{"compound": "PbPdLa", "space_group": "P-62m", "system": "geometry optimized at the r²SCAN level", "method": "r2SCAN + spin-orbit coupling + Boltzmann transport with a constant mean free path", "remark": "the same calculation in r2SCAN missed its lab check; so anisotropic that a polycrystal's value can lie far from the mean", "ordinary weak-field Hall coefficient at 295 K (negative if electron-like) (field along a) [×10⁻¹⁰ m³/C]": 3.12, "ordinary weak-field Hall coefficient at 295 K (negative if electron-like) (field along c) [×10⁻¹⁰ m³/C]": -22.3, "ordinary weak-field Hall coefficient at 295 K (negative if electron-like) (averaged over directions) [×10⁻¹⁰ m³/C]": -5.37}
{"compound": "pristine (0001) facet of Co", "system": "ordered monolayer of the amine C8H19N (R-NH2 → RNH2*, R = octyl), packing density 3.81 molecules/nm², 1 per supercell", "method": "rev-vdW-DF2", "remark": "this kind of calculation missed its lab check", "monolayer thickness (from the uncoated surface's top atom to the molecules', not counting H) [Å]": 8.4}
{"compound": "N_O defect in a-In-Zn-O (In/Zn = 2/1)", "system": "in place of an O atom that was bonded to four In atoms at 2.13, 2.17, 2.18 and 2.24 Å", "method": "HSE06", "remark": "a learned potential made the glass; not checked against measurements, and a related check on crystals missed; one site in one model", "reaction energy of filling the O vacancy (negative if favourable) (from ½N2, charge +2 when empty and -1 when filled, Fermi level at the conduction band minimum) [eV]": 2.78}
{"compound": "transition state of the gas-phase reaction Hf(CH3)2Cp2 + cyclo[NHSiH2NHSiH2] → Hf(cyclo[NSiH2NHSiH2])(CH3)Cp2 + CH4", "system": "singlet path; second reactant: a molecular model of a silazane ring of two Si; surface modeled: silicon nitride", "method": "ωB97X-D3(BJ)", "Hf-C distance (breaking bond) [Å]": 2.61, "Hf-C Mayer bond order (breaking bond)": 0.65, "H-N distance (breaking bond) [Å]": 1.22, "H-N Mayer bond order (breaking bond)": 0.37, "Hf-N distance (forming bond) [Å]": 2.29, "Hf-N Mayer bond order (forming bond)": 0.48}